First-principles data

Compound & Space group & expt. & Theory & Volumetric mass density [g/cc] & Energy relative to competing phases [meV atom⁻¹] & Energy of cohesion [eV/atom] \\
\hline
ZrC$_2$N$_4$ & C2/m & - & r²SCAN+rVV10 & 3.19 & 143 & 6.33 \\
B1 lithium fluoride & - & density = 2.64 g/cm³ (single crystal, 295.4 K), cohesive energy = 4.26 eV per atom (NaCl structure) & r²SCAN+rVV10 & 2.75 & -767 & 4.46 \\